DFT results

Crystal, System, Theory, Remark, Desorption energy of the etching product [eV]
fluorinated (1̄11) surface of monoclinic HfO₂ with 18.3 F atoms per nm², "reaction Hf(PEt3)* + 4 F* → Hf vacancy + HfF4(PEt3)(g) at a top Hf atom (originally bonded to 6 F; already out on the surface, 6.3 Å from its lattice site), 1.31 nm² supercell with the surface rebuilt", r²SCAN+rVV10, "not checked against measurements; the surface has many rebuilt forms, and lower ones may exist; the surface is metastable, as it has a lower form", 3.65
HfF4(100) with one added HfF4 unit, "reaction HfH3* + F* → HfH3F(g) at the added Hf atom (originally bonded to 6 F), 1.52 nm² cell", r²SCAN+rVV10, not checked against measurements, 2.88
(101̄4)-oriented MgCl₂ surface, "reaction Mg(CH3COO)* + Cl* → Mg vacancy + MgCl(CH3COO)(g) at a top Mg atom (originally bonded to 5 Cl), in-plane supercell area: 1.56 nm2", r²SCAN+rVV10, not checked against measurements, 3.36